First-principles data

[r²SCAN] Pt2BaS3 in P4_12_12, #92, (001) surface plane, BaS2 (out of BaS3) termination above 2 Pt and, on the other side, S (out of BaS3) termination above 2 Pt: mean specific surface energy = 0.99 J m-2, mean surface stress (fxx + fyy)/2 (tension positive) = 0.8 N/m
[r²SCAN] Zr2Ni2GaBi in I-42d, (112) surface, ending in Zr over Zr and 2 Ni and, on the other side, ending in GaBi over 2 Ni: mean specific surface energy = 1.69 J m-2, mean surface stress (fxx + fyy)/2 (tension positive) = 1.2 N/m
[r2SCAN+U] CaFe2O(BO3)2 in R32, (10-11) surface, ending in half a plane of CaO2 over OB, Fe, O, O, O, Fe, OB and CaO2: mean specific surface energy = 0.79 J m-2, E − E_VBM of occupied surface states = 0.19 eV, empty surface state depth below EC = 0.36 eV, mean surface stress (fxx + fyy)/2 (tension positive) = 2.2 N/m
[r²SCAN] Ir5TiMg2B2 in P4/mbm, #127, (100) surface plane, Mg termination above Ir and, on the other side, B termination above Ir: mean specific surface energy = 2.36 J m-2, mean surface stress (fxx + fyy)/2 (tension positive) = 1.3 N/m
[r2SCAN+rVV10] Bi2Pb2Te5 in P-3m1, #164, (0001) surface plane, Te termination above Bi and, on the other side, Pb termination above Te: mean specific surface energy = 0.24 J m-2, mean surface stress (fxx + fyy)/2 (tension positive) = 0.7 N/m
[r2SCAN+rVV10] Ca2Sb in I4/mmm, (101) surface, ending in Ca over Ca and Sb and, on the other side, ending in Ca over Sb: mean specific surface energy = 0.76 J m-2, mean surface stress (fxx + fyy)/2 (tension positive) = 0.3 N/m
[r²SCAN] SnAu2Mg3 in P4/mmm, #123, (100) surface plane, 3 Mg termination above Au2Sn and, on the other side, Au2Sn termination above 3 Mg: mean specific surface energy = 0.99 J m-2, mean surface stress (fxx + fyy)/2 (tension positive) = 0.4 N/m
[r²SCAN] La3Nb8O24 in C2/m, (20-1) surface, ending in half a plane of O over O and, on the other side, ending in half a plane of O over Nb2O2: mean specific surface energy = 1.05 J m-2, mean surface stress (fxx + fyy)/2 (tension positive) = 0.4 N/m
[r²SCAN] Fe3MnHf2 in R-3m, #166, (0001) surface plane, a half layer of Hf termination above Mn and, on the other side, a half layer of Hf termination above 3 Fe: mean specific surface energy = 2.62 J m-2, mean surface stress (fxx + fyy)/2 (tension positive) = 1.5 N/m
[r²SCAN] Ruddlesden–Popper V3Sr4O10, (103) surface plane, Sr termination above O and VO and, on the other side, O termination above SrO: mean specific surface energy = 1.40 J m-2, mean surface stress (fxx + fyy)/2 (tension positive) = 0.0 N/m
[r²SCAN] RhZnSr3O6 in R-3c, #167, (01-12) surface plane, O termination above Sr and, on the other side, O termination above SrZn: mean specific surface energy = 1.05 J m-2, mean surface stress (fxx + fyy)/2 (tension positive) = 0.4 N/m
[r2SCAN+rVV10] diindium pentatelluride(I) in Cc, #9, (001) surface plane, Te termination above Te and In: mean specific surface energy = 0.16 J m-2, cleavage energy per unit area = 19.9 meV/Å², mean surface stress (fxx + fyy)/2 (tension positive) = 0.0 N/m
[r2SCAN+rVV10] Sn4Te5 in P-3m1, #164, (10-10) surface plane, Sn2Te termination above SnTe2 and, on the other side, SnTe2 termination above SnTe2: mean specific surface energy = 0.49 J m-2, mean surface stress (fxx + fyy)/2 (tension positive) = 0.3 N/m
[r²SCAN] Ba2YCu4O8 in Cmmm, (010) surface, ending in Ba over O and, on the other side, ending in Cu over 2 O: mean specific surface energy = 0.83 J m-2, mean surface stress (fxx + fyy)/2 (tension positive) = 1.4 N/m
[r²SCAN] In2CoFeLa6 in I4mm, #107, (001) surface plane, Fe termination above La4Co and, on the other side, La2In2 termination above La4Co: mean specific surface energy = 0.75 J m-2, mean surface stress (fxx + fyy)/2 (tension positive) = 1.0 N/m
[r²SCAN] Pd4Si in Cmmm, #65, (001) surface plane, 2 Pd termination above Pd2Si and, on the other side, Pd2Si termination above 2 Pd: mean specific surface energy = 1.57 J m-2, mean surface stress (fxx + fyy)/2 (tension positive) = 2.1 N/m
[r²SCAN] Al3Cr4Sc2C3 in C2/c, #15, (20-1) surface plane, Cr termination above C and Cr and, on the other side, Cr termination above C and Sc: mean specific surface energy = 2.31 J m-2, mean surface stress (fxx + fyy)/2 (tension positive) = 0.5 N/m
[r²SCAN] half-Heusler SnCuMg, (100) surface plane, Cu termination above MgSn and, on the other side, MgSn termination above Cu: mean specific surface energy = 1.15 J m-2, mean surface stress (fxx + fyy)/2 (tension positive) = 0.2 N/m
[r²SCAN] Zr4Al3C6 in P63/mmc, (0001) surface, ending in Al over C and, on the other side, ending in AlC over Al: mean specific surface energy = 1.82 J m-2, mean surface stress (fxx + fyy)/2 (tension positive) = 2.6 N/m
[r²SCAN] Au2InSn in Pmmn, (010) surface, ending in InSn over 2 Au and, on the other side, ending in 2 Au over InSn: mean specific surface energy = 1.02 J m-2, mean surface stress (fxx + fyy)/2 (tension positive) = 0.4 N/m
[r²SCAN] CoMnSb in Fm-3m, #225, (100) surface plane, Sb termination above 4 Co and, on the other side, Sb termination above Mn4Sb2 and 4 Co: mean specific surface energy = 1.36 J m-2, mean surface stress (fxx + fyy)/2 (tension positive) = 1.2 N/m
[r²SCAN] Nb15Ba2O32 in R-3, #148, (10-11) surface plane, a half layer of O termination above Nb and, on the other side, a half layer of O termination above NbO3: mean specific surface energy = 1.35 J m-2, mean surface stress (fxx + fyy)/2 (tension positive) = -1.2 N/m
[r²SCAN] BeSiAsP in Cc, (110) surface, ending in As over Be and, on the other side, ending in Be over As: mean specific surface energy = 1.39 J m-2, mean surface stress (fxx + fyy)/2 (tension positive) = 2.7 N/m
[r2SCAN+rVV10] La4AsSe3 in I4/mmm, #139, (001) surface plane, La2Se2 termination above La2AsSe and, on the other side, La2AsSe termination above La2Se2: mean specific surface energy = 0.75 J m-2, mean surface stress (fxx + fyy)/2 (tension positive) = 1.1 N/m